Computed values

Compound & Symmetry & Theory & Result \\
\hline
LaIn$_7$Se$_{20}$(20-1) surface & Cm, monoclinic & r2SCAN+rVV10 & surface energy per unit area 0.20 J/m² \\
Pt$_3$Be$_2$(11-20) surface & P-3m1, trigonal & r2SCAN & work function Φ 5.07 eV \\